Simulation summary

Pt₂PdSrO₆ in Cmmm (+1.5% (100) biaxial strain) was studied in HSE06, where its calculated lowest direct bandgap equals 1.448 eV, its energy difference ΔE with respect to the unstrained lattice equals 5.948 meV atom⁻¹ and its mean in-plane stress σ_∥ (positive = tensile) equals 5.169 GPa.
SrGeSe2 in Cm was studied in HSE06, where its calculated lowest direct bandgap equals 1.863 eV.